Simulation summary

Compound  Space group  Case  Functional  Remark  Result
a-InGaZnO4 surface, OH coverage 6.9 nm⁻²  -  reaction O-H* + O-Sn(NMe2)3* → (O)2Sn(NMe2)2* + HNMe2 (later ligand exchange; following O-H* + Sn(NMe2)4 → O-Sn(NMe2)3* + HNMe2; the grafted Sn is bonded to two O of the surface), 1.16 nm² slab cell  r2SCAN+rVV10  one patch of a glass that a learned potential made  net Bader charge of the reacting O atom at the saddle point -1.28 e; net Bader charge of the reacting H atom at the saddle point 0.57 e; net Bader charge of the reacting Sn atom at the saddle point 2.28 e; net Bader charge of the reacting N atom at the saddle point -1.17 e
vdW heterojunction of 1L PtS2 on 1L H-MoTe2 with antiparallel AbA-AcB stacking order  -  anion positions in capital letters, lowest plane first, strained to remove the lattice mismatch  HSE06-D3(BJ) on r2SCAN+rVV10 geometries  not checked against measurements  change in electrostatic potential from the bottom vacuum to the top vacuum -58.5 mV
NH2/NH-terminated amorphous Si3N4 (4.3 NH2/nm², 4.3 NH/nm²)  -  bis(cyclopentadienyl)dimethylhafnium adsorbed on a full inhibitor layer of acetic acid (bound by AcOH + NH2* → C2H3O2* + NH3; 4.3 per nm²), lateral cell area: 1.16 nm²  transition-state theory on ωB97M-V//r2SCAN+rVV10  not checked against measurements; one patch of a glass that a learned potential made; the slab has a lower form; with estimated vibrations  Arrhenius parameter E_a of molecular desorption at 250 °C 0.88 eV; decadic logarithm of the molecular desorption rate constant in s⁻¹ at 150 °C 7.2; decadic logarithm of the molecular desorption rate constant in s⁻¹ at 250 °C 9.3; decadic logarithm of the molecular desorption rate constant in s⁻¹ at 350 °C 10.6
HfZrO4  Pc  vacancy of Zr, polar orthorhombic phase, Hf and Zr in alternate (001) planes, charge -4, atom: Hf with 7 O at 1.98 to 2.29 Å, 3.4 Å from the defect  PBEsol ΔSCF on r2SCAN geometries  such values missed their lab check, which had only other elements; the frozen core may make Hf's shifts 10 to 20% too large  Hf 4f core-level shift relative to the perfect crystal -0.82 eV
the reaction Ru(C6H6)(chd)* → Ru(C6H6)* + chd* on Ru(0001) precovered with 7.5 H per nm²  -  1.59 nm² cell, chd: 1,3-cyclohexadiene  RPBE//rev-vdW-DF2  only an estimate, as no saddle converged; the reactant is unbound in this method, so this means little  energy barrier for the surface reaction from the adsorbed initial state 3.41 eV
polar orthorhombic HfO2 (space group Pca2_1) with 12.5% of the cations replaced by Ta and 6.25% of the anions replaced by N  -  stress-free, Hf28Ta4O60N4 SQS supercell, one configuration  DFT-PBEsol  -  ε_r^S (static, mean) 24.0; ε_11^S (static, a = long axis) 21.5; ε_22^S (static) 25.8; static dielectric constant parallel to the polarization axis c at constant strain 24.6
4H-carborundum  -  magnesium–vacancy defect pair (Mg_Si–V_C), 4H polytype, charge -1, spin 1/2, on the hexagonal site of C and the quasi-cubic site of Si, about Cs symmetry, nucleus: Si with 3 C at 1.88 Å, with the most spin  r2SCAN on HSE06 geometries  the isotropic part lacks core polarization  ²⁹Si a_iso -383 MHz; anisotropic HF interaction constant b for ²⁹Si (defined by A∥ = a + 2b) -50.3 MHz
CH3CHNCH3 adsorbed on Si-terminated MnP-type RhSi(011) (axes b < a < c)  -  -  RPBE//rev-vdW-DF2  the same calculation in rev-vdW-DF2 missed its lab check on binding energies  free energy of adsorption with harmonic vibrational contributions at 200 °C and 10 Pa 0.68 eV; free energy of adsorption with harmonic vibrational contributions at 300 °C and 10 Pa 0.94 eV; free energy of adsorption with harmonic vibrational contributions at 400 °C and 10 Pa 1.19 eV